Computed values

When Sc2IrGe2 (space group C2/m) is calculated with r2SCAN, the energy of formation is -0.95 eV per atom.
We ran r2SCAN on Ca2RuP4 (space group P21/c) and found that its energy of formation is -0.96 eV per atom.
We ran r2SCAN on Ba2Mg(OH)6 (space group P21/c) and found that its energy of formation is -1.93 eV per atom.
When MgNbNi2 (space group P4/mmm) is calculated with r2SCAN, the energy of formation is -0.12 eV per atom.
When cuprous mercuric iodide (space group P-42m) is calculated with r2SCAN+rVV10, the energy of formation is -0.24 eV per atom.
We ran r2SCAN+U on Zn3Fe9(PO4)8 (space group P-1) and found that its energy of formation is -2.17 eV per atom.
We ran r2SCAN on Y4ZrRh3 (space group I4/mcm) and found that its energy of formation is -0.68 eV per atom.
When CaZnAl (space group Pnma) is calculated with r2SCAN, the energy of formation is -0.34 eV per atom.